Crystal, Space group, Theory, Result
BaSnTe2F, P4/nmm, r2SCAN+rVV10, formation energy -1.77 eV per atom
IrPd12Pt3, P4/mmm, DFT (r2SCAN), nearest neighbours (Ir–Pd) 2.73 Å; nearest neighbours (Pd–Pd) 2.73 Å; nearest neighbours (Pd–Pt) 2.76 Å
Ba6AsS4, Cmcm, r2SCAN+rVV10, "electrons per atom (filled shells, Ba 5p) 6.0; band centre from the Fermi level (filled shells, Ba 5p) -14.25 eV; electrons per atom (filled shells, As 4s) 1.8; band centre from the Fermi level (filled shells, As 4s) -9.75 eV; electrons per atom (filled shells, As 4p) 4.9; band centre from the Fermi level (filled shells, As 4p) -1.79 eV"
Ba4P2O, I4mm, r2SCAN+rVV10, mean Bader charge (Ba) 1.34 e; mean Bader charge (P) -1.94 e; mean Bader charge (O) -1.47 e